With HSE06, we obtain for a substitutional platinum atom paired with a substitutional aluminum atom (Pt_Si–Al_Si) in diamond cubic Si (charge 0, spin 1/2, about C1 symmetry, nucleus: Si with 1 Pt at 2.34 Å and 3 Si at 2.34 to 2.39 Å, 4.02 Å from the atom with the most spin) (remark: the isotropic part lacks core polarization) a weakest principal silicon-29 hyperfine coupling of -15.9 MHz, a middle principal silicon-29 HFC value by magnitude of -17.9 MHz and a silicon-29 hyperfine interaction along the principal axis of strongest coupling of -44.2 MHz.

With r2SCAN+rVV10, we obtain for monoclinic (P21/c) HfO2 with La on 12.5% of the cation sites and Nb on 12.5% of the cation sites (stress-free, one quasi-random Hf24La4Nb4O64 cell) a calculated density of 9.037 g cm⁻³ and an effective IR-active phonon frequency of 306 1/cm.

With ωB97M-V//r2SCAN+rVV10 with a CCSD(T) cluster correction, we obtain for the reaction O-AlEt2* + NH3 → O-AlEt(NH2)* + C2H6 (co-reactant's ligand exchange; following O-H* + AlEt3 → O-AlEt2* + C2H6; the grafted Al is bonded to one O and one OH of the surface) on α-cristobalite SiO2(101) with 4.9 single silanols per nm² (1.63 nm² cell) (remark: r2SCAN+rVV10 missed its lab check on barriers) an activation barrier relative to the adsorbed state of 0.98 eV, a relative energy of the transition state (zero = separated reactants) of -0.03 eV and a backward barrier from the adsorbed products of 0.75 eV.

With r2SCAN ΔSCF on r2SCAN+rVV10 geometries, we obtain for a C atom (bonded to H and 2 C, and to Si of the surface) of intact adsorbed MgCp2 on uncovered (111) face of CoSi2 with a terminal silicon–cobalt–silicon trilayer (coverage 0.91 per nm²) (remark: its lab check passed, but had no case like this; partly dissociated, with a bond stretched by over 18%) a C 1s core-level binding energy (CLBE, Fermi-level reference, aligned to one measured peak) of 284.35 eV.